Relaxed structures from a DFT study of B on Ga's site at the Sb core of the 30° Shockley partial in GaSb (F-43m)

They can include metastable forms and reference structures, such as a clean host or a free molecule. Learned potentials proposed many of the starting structures, and made any amorphous part.

The defect in the dipole's cell (BGa287Sb288, charge -2), relaxed in r2SCAN:
576
Lattice="23.1983 -21.2788 1.0439 21.9976 21.2788 -0.9209 0 0 17.3492" pbc="T T T"
Sb 13.522 10.175 -0.391
Ga 31.073 11.057 -0.31
Sb 18.606 6.632 -0.192
Sb 26.129 6.621 -0.162
Ga 21.115 7.511 -0.158
Ga 28.622 7.502 -0.223
Sb 21.094 10.167 -0.172
Sb 28.592 10.154 -0.224
Ga 23.6 11.049 -0.168
Ga 16.045 11.052 -0.245
Sb 16.078 13.717 -0.219
Ga 26.109 14.594 -0.166
Sb 23.71 3.08 -0.072
Ga 18.671 3.978 -0.114
Ga 26.201 3.968 -0.104
Sb 23.609 13.706 -0.133
Ga 18.6 14.596 -0.141
Sb 26.19 17.246 -0.106
Sb 18.672 17.255 -0.051
Ga 21.195 18.151 -0.025
Sb 14.007 -0.491 0.145
Ga 16.45 0.445 0.062
Ga 23.827 0.427 0.053
Sb 18.994 -3.992 0.235
Sb 11.489 -4.144 0.317
Ga 13.964 -3.147 0.28
Ga 29.064 -3.101 0.258
Sb 34.233 -3.878 0.428
Ga 11.579 -6.773 0.466
Ga 34.215 -6.564 0.533
Sb 9.077 -7.593 0.645
Ga 6.7 -3.136 0.737
Ga 36.778 -3.039 0.935
Sb 6.657 -0.466 0.916
Ga 4.22 0.471 1.029
Sb 44.599 -0.461 1.176
Ga 42.123 0.445 1.242
Sb 4.571 3.108 1.278
Ga 7.138 3.944 1.333
Sb 36.94 -0.39 1.405
Sb 7.189 6.616 1.456
Ga 37.313 4.06 1.62
Sb 37.35 6.7 1.66
Ga 9.721 7.49 1.68
Sb 12.367 3.028 1.842
Sb 34.83 3.219 1.822
Ga 32.361 7.564 1.799
Sb 32.34 10.203 1.83
Ga 12.259 11.094 1.751
Sb 10.358 -0.709 1.949
Sb 14.812 6.627 1.866
Sb 29.887 6.635 1.935
Sb 17.317 10.174 1.936
Ga 14.865 3.965 1.971
Ga 29.947 3.979 2.001
Sb 22.373 6.62 2.02
Ga 17.328 7.512 1.962
Ga 24.873 7.501 2.009
Sb 24.844 10.155 1.997
Ga 27.341 11.035 1.955
Ga 19.831 11.053 1.994
Sb 19.852 13.712 2.029
Sb 27.336 13.685 1.986
Ga 22.363 14.597 2.047
Sb 32.521 -0.437 2.12
Sb 19.942 3.085 2.078
Sb 27.464 3.085 2.065
Ga 22.442 3.966 2.085
Sb 22.436 17.254 2.127
Ga 24.953 18.148 2.095
Sb 25.13 -0.459 2.21
Ga 20.087 0.436 2.246
Ga 27.622 0.431 2.163
Ga 22.763 -17.27 2.335
Sb 17.596 -0.453 2.293
Ga 12.718 0.42 2.259
Sb 20.26 -18.168 2.374
Sb 22.831 -14.614 2.422
Ga 25.344 -13.731 2.43
Ga 22.828 -6.645 2.437
Sb 22.764 -3.992 2.372
Ga 17.705 -3.106 2.386
Ga 25.268 -3.112 2.373
Ga 17.846 -13.707 2.493
Sb 17.849 -11.059 2.523
Sb 25.369 -11.073 2.463
Ga 20.348 -10.178 2.47
Ga 27.886 -10.196 2.509
Sb 20.325 -7.525 2.458
Sb 27.879 -7.535 2.485
Ga 15.304 -6.657 2.54
Sb 15.212 -4.01 2.467
Sb 30.353 -3.982 2.469
Ga 32.864 -3.054 2.527
Ga 12.833 -10.18 2.647
Ga 30.395 -6.642 2.567
Ga 10.338 -3.279 2.583
Sb 32.946 -11.107 2.672
Sb 12.808 -7.528 2.671
Sb 35.483 -7.503 2.735
Ga 34.81 0.705 2.655
Ga 7.829 -6.718 2.831
Sb 7.848 -4.08 2.895
Ga 38.015 -6.654 2.982
Ga 8.118 0.436 2.969
Sb 38.075 -3.993 3.074
Ga 40.622 -3.126 3.172
Sb 3.063 -0.464 3.208
Ga 0.587 0.449 3.277
Sb 40.891 -0.47 3.396
Ga 38.424 0.399 3.502
Sb 8.437 3.053 3.503
Sb 38.535 3.091 3.731
Ga 36.102 7.583 3.842
Ga 10.999 3.874 3.937
Sb 10.997 6.566 3.883
Sb 13.523 10.178 3.948
Ga 33.625 4.171 3.983
Sb 33.588 6.779 3.98
Ga 13.514 7.498 4.009
Ga 31.091 11.052 4.026
Sb 18.598 6.625 4.148
Ga 28.632 7.514 4.111
Sb 28.597 10.164 4.112
Ga 16.044 11.061 4.094
Sb 16.069 13.728 4.123
Sb 16.151 3.086 4.182
Sb 31.208 3.091 4.152
Ga 18.664 3.968 4.229
Ga 26.203 3.965 4.231
Sb 26.14 6.62 4.172
Ga 21.108 7.505 4.182
Sb 21.09 10.163 4.165
Ga 23.595 11.047 4.17
Sb 23.61 13.705 4.204
Ga 18.593 14.599 4.202
Ga 26.113 14.591 4.174
Ga 31.276 0.409 4.3
Sb 23.713 3.081 4.262
Sb 26.168 17.25 4.252
Sb 18.659 17.257 4.296
Ga 21.181 18.15 4.313
Sb 21.386 -0.456 4.399
Sb 28.806 -0.458 4.385
Ga 16.276 0.441 4.434
Ga 23.874 0.429 4.373
Sb 23.999 -18.168 4.492
Ga 26.522 -17.272 4.502
Ga 21.485 -3.109 4.525
Sb 13.776 -0.487 4.548
Ga 19.018 -17.271 4.563
Sb 19.079 -14.614 4.642
Sb 26.597 -14.615 4.598
Ga 21.58 -13.725 4.6
Sb 21.595 -11.068 4.635
Ga 24.104 -10.188 4.629
Sb 24.086 -7.532 4.615
Ga 26.599 -6.656 4.64
Ga 19.065 -6.643 4.626
Sb 18.985 -3.992 4.555
Sb 26.538 -4.001 4.564
Ga 29.047 -3.104 4.603
Ga 29.127 -13.745 4.66
Sb 29.162 -11.077 4.686
Ga 16.597 -10.176 4.701
Sb 16.571 -7.529 4.695
Ga 13.999 -3.13 4.663
Sb 14.103 -11.058 4.787
Ga 31.686 -10.184 4.815
Sb 31.702 -7.506 4.758
Sb 34.254 -3.88 4.761
Ga 11.542 -6.646 4.858
Ga 34.223 -6.566 4.866
Sb 11.514 -3.985 4.861
Sb 9.072 -7.581 4.983
Ga 6.676 -3.145 5.109
Sb 6.927 -0.483 5.2
Ga 34.9 0.699 5.17
Ga 36.823 -3.083 5.251
Ga 4.427 0.447 5.328
Sb 44.517 -0.46 5.545
Ga 42.038 0.447 5.628
Sb 4.591 3.104 5.609
Sb 37.186 -0.461 5.686
Ga 7.134 3.967 5.666
Sb 7.195 6.634 5.787
Ga 37.338 4.075 5.914
Sb 37.353 6.718 5.991
Ga 9.728 7.496 6.014
Sb 34.874 3.199 6.071
Ga 12.26 11.099 6.089
Sb 12.326 3.02 6.197
Sb 14.8 6.617 6.21
Ga 32.351 7.575 6.184
Sb 32.338 10.21 6.19
Ga 14.843 3.95 6.318
Ga 29.936 3.982 6.301
Sb 29.879 6.637 6.275
Ga 17.319 7.506 6.301
Ga 24.876 7.499 6.341
Sb 17.313 10.168 6.272
Sb 24.842 10.152 6.334
Ga 19.829 11.047 6.332
Ga 27.339 11.029 6.294
Sb 27.328 13.677 6.332
Sb 32.745 -0.38 6.399
Sb 19.949 3.087 6.413
Sb 27.455 3.084 6.406
Ga 22.447 3.966 6.422
Sb 22.376 6.62 6.355
Sb 19.853 13.706 6.363
Ga 22.362 14.594 6.382
Ga 24.927 18.156 6.44
Ga 20.114 0.438 6.542
Ga 27.572 0.429 6.546
Sb 22.423 17.251 6.465
Sb 17.632 -0.459 6.565
Sb 25.093 -0.464 6.576
Sb 20.246 -18.167 6.715
Ga 22.754 -17.269 6.674
Sb 22.744 -3.993 6.712
Ga 17.741 -3.11 6.73
Ga 25.252 -3.116 6.712
Sb 22.827 -14.613 6.759
Ga 17.85 -13.7 6.826
Ga 25.34 -13.723 6.767
Sb 25.37 -11.066 6.798
Ga 20.345 -10.174 6.81
Ga 27.891 -10.189 6.844
Sb 20.316 -7.521 6.801
Sb 27.89 -7.526 6.819
Ga 22.82 -6.646 6.779
Sb 15.261 -4.013 6.823
Sb 30.379 -3.96 6.798
Ga 32.894 -3.015 6.847
Ga 12.57 0.422 6.782
Sb 17.846 -11.051 6.863
Ga 15.315 -6.662 6.873
Ga 30.41 -6.626 6.899
Sb 32.948 -11.102 7.01
Ga 12.843 -10.21 6.971
Sb 12.83 -7.57 6.976
Sb 35.479 -7.5 7.077
Ga 7.82 -6.73 7.177
Ga 10.309 -3.26 7.176
Ga 38.009 -6.649 7.334
Sb 7.822 -4.093 7.265
Sb 38.061 -3.985 7.442
Ga 40.607 -3.115 7.524
Sb 3.111 -0.454 7.471
Ga 7.936 0.476 7.494
Ga 0.635 0.453 7.555
Sb 10.289 -0.668 7.776
Sb 40.771 -0.449 7.791
Ga 38.283 0.488 7.937
Sb 8.389 3.085 7.858
Sb 38.508 3.148 8.077
Sb 10.987 6.577 8.226
Ga 36.101 7.584 8.188
Ga 10.973 3.889 8.288
Ga 33.64 4.009 8.294
Sb 33.624 6.667 8.305
Ga 13.508 7.502 8.349
Sb 13.523 10.181 8.285
Ga 16.047 11.055 8.431
Ga 31.073 11.066 8.366
Ga 31.405 0.477 8.545
Sb 16.172 3.085 8.516
Sb 31.175 3.12 8.478
Sb 18.606 6.634 8.484
Sb 26.129 6.62 8.513
Ga 21.114 7.509 8.518
Ga 28.622 7.502 8.453
Sb 21.09 10.165 8.504
Sb 28.592 10.153 8.451
Ga 23.595 11.045 8.509
Sb 16.08 13.72 8.457
Sb 23.6 13.701 8.546
Ga 18.602 14.598 8.535
Ga 26.099 14.586 8.514
Sb 23.708 3.079 8.603
Ga 18.672 3.979 8.563
Ga 26.2 3.967 8.571
Sb 26.132 17.242 8.595
Sb 18.678 17.256 8.628
Sb 21.336 -0.456 8.748
Sb 28.913 -0.45 8.682
Ga 16.455 0.447 8.744
Ga 23.825 0.425 8.726
Ga 21.204 18.152 8.661
Sb 24.005 -18.165 8.822
Ga 26.526 -17.27 8.829
Sb 14.013 -0.488 8.843
Ga 19.017 -17.268 8.907
Sb 26.601 -14.613 8.927
Ga 21.58 -13.725 8.938
Sb 24.095 -7.529 8.948
Sb 18.974 -3.989 8.922
Sb 26.55 -3.994 8.893
Ga 21.476 -3.108 8.876
Ga 29.063 -3.101 8.93
Sb 19.076 -14.61 8.98
Ga 29.129 -13.742 8.996
Sb 21.6 -11.068 8.969
Sb 29.161 -11.075 9.023
Ga 16.586 -10.179 9.045
Ga 24.109 -10.186 8.966
Sb 16.555 -7.529 9.046
Ga 26.608 -6.652 8.974
Ga 19.051 -6.641 8.972
Ga 14.027 -3.147 9.013
Sb 14.083 -11.042 9.149
Sb 31.697 -7.504 9.097
Sb 34.236 -3.877 9.101
Ga 31.685 -10.183 9.153
Ga 11.606 -6.807 9.201
Ga 34.216 -6.562 9.207
Sb 9.081 -7.583 9.322
Sb 11.613 -4.195 9.264
Ga 6.618 -3.131 9.449
Ga 36.782 -3.038 9.608
Sb 6.65 -0.457 9.603
Ga 4.214 0.475 9.713
Sb 44.601 -0.46 9.849
Ga 42.125 0.445 9.915
Sb 4.559 3.115 9.955
Ga 7.112 3.983 10.02
Sb 36.942 -0.389 10.077
Sb 7.181 6.643 10.137
Ga 37.314 4.057 10.291
Sb 37.352 6.697 10.33
Ga 9.72 7.497 10.36
Ga 12.259 11.097 10.427
Sb 12.365 3.041 10.517
Sb 34.831 3.219 10.496
Sb 14.813 6.632 10.543
Ga 32.361 7.565 10.474
Sb 32.34 10.204 10.505
Ga 14.865 3.971 10.647
Sb 29.887 6.636 10.611
Ga 17.329 7.516 10.639
Sb 17.318 10.176 10.613
Ga 27.342 11.036 10.628
Sb 10.362 -0.67 10.71
Sb 27.464 3.085 10.74
Ga 29.947 3.979 10.676
Sb 22.374 6.621 10.695
Ga 24.874 7.502 10.684
Sb 24.845 10.156 10.673
Ga 19.832 11.054 10.672
Sb 19.852 13.713 10.707
Sb 27.337 13.686 10.662
Ga 22.363 14.598 10.728
Sb 32.521 -0.437 10.794
Ga 27.622 0.431 10.837
Sb 19.942 3.086 10.754
Ga 22.442 3.967 10.761
Sb 22.438 17.254 10.824
Ga 24.956 18.148 10.814
Sb 25.131 -0.46 10.884
Ga 20.097 0.437 10.921
Sb 20.261 -18.168 11.048
Ga 22.764 -17.27 11.01
Sb 22.766 -3.992 11.043
Ga 25.27 -3.113 11.045
Sb 17.61 -0.455 10.969
Ga 12.734 0.442 10.958
Sb 22.833 -14.614 11.095
Ga 25.346 -13.731 11.104
Sb 25.369 -11.073 11.136
Ga 20.35 -10.179 11.143
Sb 20.326 -7.526 11.131
Ga 22.829 -6.646 11.111
Sb 30.353 -3.982 11.141
Ga 17.711 -3.107 11.099
Ga 17.847 -13.708 11.166
Sb 17.851 -11.059 11.196
Ga 27.888 -10.199 11.185
Sb 27.88 -7.537 11.159
Ga 15.3 -6.654 11.229
Ga 30.396 -6.642 11.241
Sb 15.216 -4.006 11.218
Ga 32.865 -3.055 11.199
Sb 32.946 -11.101 11.348
Ga 34.811 0.704 11.329
Ga 12.835 -10.183 11.359
Sb 12.809 -7.53 11.417
Sb 35.484 -7.501 11.41
Ga 10.336 -3.24 11.422
Ga 7.831 -6.717 11.509
Sb 7.845 -4.077 11.565
Ga 38.016 -6.653 11.658
Sb 38.076 -3.991 11.749
Ga 8.102 0.462 11.66
Ga 40.624 -3.126 11.848
Sb 3.053 -0.461 11.889
Ga 0.578 0.451 11.954
Sb 40.892 -0.469 12.07
Ga 38.425 0.397 12.175
Sb 8.423 3.073 12.172
Sb 38.536 3.088 12.403
Ga 36.109 7.562 12.519
Ga 10.99 3.869 12.618
Sb 10.995 6.563 12.559
Sb 13.522 10.176 12.623
Ga 33.625 4.168 12.657
Sb 33.589 6.776 12.654
Ga 13.511 7.495 12.686
Ga 31.095 11.05 12.699
Sb 31.208 3.089 12.827
Sb 18.6 6.627 12.824
Sb 26.142 6.624 12.847
Ga 28.634 7.518 12.787
Sb 21.094 10.166 12.841
Sb 28.6 10.17 12.787
Ga 16.042 11.06 12.77
Ga 23.601 11.052 12.847
Sb 16.068 13.728 12.799
Sb 16.151 3.084 12.857
Sb 23.715 3.083 12.937
Ga 18.663 3.97 12.905
Ga 26.204 3.968 12.906
Ga 21.11 7.509 12.857
Sb 23.619 13.71 12.882
Ga 18.591 14.598 12.879
Ga 26.123 14.598 12.853
Ga 23.88 0.432 13.049
Ga 31.276 0.407 12.974
Sb 18.654 17.256 12.976
Sb 26.226 17.253 12.955
Ga 21.174 18.15 12.998
Sb 21.395 -0.455 13.074
Sb 28.806 -0.459 13.06
Ga 16.302 0.442 13.109
Sb 23.996 -18.166 13.171
Ga 19.019 -17.273 13.237
Ga 26.519 -17.27 13.183
Sb 19.013 -3.997 13.242
Sb 26.542 -4.001 13.236
Ga 21.505 -3.107 13.204
Sb 13.81 -0.49 13.218
Sb 19.082 -14.615 13.315
Sb 26.596 -14.613 13.276
Ga 21.582 -13.727 13.274
Ga 29.126 -13.745 13.35
Sb 21.598 -11.07 13.308
Ga 24.106 -10.189 13.303
Sb 24.088 -7.533 13.288
Ga 26.601 -6.657 13.314
Ga 19.073 -6.648 13.304
Ga 29.049 -3.105 13.276
Sb 29.161 -11.077 13.368
Ga 16.604 -10.181 13.378
Sb 16.58 -7.535 13.373
Sb 31.702 -7.505 13.434
Sb 34.253 -3.881 13.435
Ga 13.923 -3.131 13.404
Sb 14.117 -11.084 13.471
Ga 31.686 -10.184 13.493
Ga 34.223 -6.566 13.541
Ga 11.517 -6.58 13.59
Sb 9.076 -7.582 13.659
Sb 11.383 -3.89 13.82
Ga 6.755 -3.146 13.813
Ga 34.901 0.697 13.843
Ga 36.821 -3.083 13.925
Sb 6.906 -0.48 13.864
Ga 4.41 0.451 14.007
Sb 44.511 -0.46 14.223
Ga 42.033 0.447 14.304
Sb 4.595 3.104 14.288
Sb 37.187 -0.461 14.361
Ga 7.148 3.944 14.362
Sb 7.198 6.617 14.474
Ga 37.341 4.064 14.589
Sb 34.874 3.196 14.745
Sb 37.36 6.702 14.666
Ga 9.727 7.492 14.691
Ga 12.258 11.096 14.764
Sb 12.303 2.963 14.868
Sb 14.79 6.596 14.882
Sb 29.879 6.637 14.949
Ga 32.352 7.572 14.858
Sb 17.311 10.161 14.945
Sb 32.339 10.206 14.863
Ga 14.821 3.92 14.993
Ga 29.937 3.982 14.975
Sb 22.385 6.63 15.029
Ga 17.31 7.495 14.976
Ga 24.886 7.515 15.015
Sb 24.862 10.173 15.008
Ga 19.826 11.044 15.007
Ga 27.363 11.064 14.968
Sb 19.853 13.703 15.038
Sb 27.372 13.724 15.006
Sb 32.745 -0.381 15.074
Sb 19.954 3.091 15.087
Sb 27.456 3.084 15.081
Ga 22.452 3.974 15.096
Ga 22.363 14.593 15.057
Sb 22.431 17.25 15.139
Ga 24.94 18.151 15.114
Sb 17.646 -0.458 15.242
Ga 20.125 0.441 15.218
Ga 27.574 0.43 15.222
Sb 25.096 -0.463 15.252
Sb 20.244 -18.167 15.392
Ga 22.752 -17.269 15.352
Sb 22.826 -14.613 15.435
Ga 25.339 -13.724 15.444
Sb 22.761 -3.994 15.389
Ga 17.756 -3.108 15.402
Ga 25.263 -3.115 15.387
Ga 12.536 0.342 15.425
Ga 17.854 -13.705 15.5
Sb 17.854 -11.058 15.537
Sb 25.37 -11.066 15.474
Ga 20.352 -10.178 15.485
Ga 27.89 -10.188 15.524
Sb 20.325 -7.526 15.476
Sb 27.89 -7.525 15.496
Ga 15.319 -6.668 15.547
Ga 22.827 -6.647 15.454
Sb 15.278 -4.019 15.497
Sb 30.378 -3.96 15.474
Ga 32.894 -3.017 15.522
Ga 12.848 -10.228 15.639
Sb 12.838 -7.59 15.642
Ga 30.409 -6.626 15.575
Sb 32.947 -11.106 15.686
Sb 35.477 -7.502 15.752
Ga 7.875 -6.667 15.849
Sb 8.089 -4.011 15.929
B 10.294 -3.261 15.887
Ga 38.006 -6.65 16.009
Sb 38.054 -3.986 16.117
Sb 3.103 -0.458 16.146
Ga 7.991 0.384 16.145
Ga 40.597 -3.116 16.198
Ga 0.63 0.454 16.231
Sb 10.294 -0.95 16.336
Sb 40.769 -0.451 16.467
Sb 8.43 3.013 16.53
Ga 38.281 0.486 16.614
Sb 38.508 3.145 16.757
Sb 10.99 6.566 16.897
Ga 36.105 7.57 16.858
Ga 10.988 3.877 16.96
Ga 33.64 4.007 16.968
Sb 33.624 6.664 16.979
Ga 13.508 7.496 17.021
Ga 31.406 0.476 17.22
Sb 16.171 3.08 17.188
Sb 31.175 3.119 17.153
Sb 21.338 -0.455 17.427
Sb 28.913 -0.45 17.358
Sb 24.006 -18.165 17.498
Ga 26.529 -17.272 17.507
Ga 21.489 -3.106 17.547
Ga 19.015 -17.268 17.584
Sb 26.601 -14.615 17.604
Ga 21.579 -13.726 17.615
Sb 21.601 -11.069 17.647
Ga 24.109 -10.186 17.643
Sb 24.096 -7.529 17.626
Ga 19.058 -6.645 17.643
Ga 26.609 -6.649 17.65
Sb 26.552 -3.992 17.572
Sb 19.076 -14.611 17.657
Ga 29.131 -13.749 17.675
Sb 29.161 -11.079 17.701
Ga 16.592 -10.186 17.716
Sb 16.564 -7.536 17.715
Sb 14.092 -11.059 17.811
Ga 31.685 -10.185 17.828
Sb 31.696 -7.506 17.773
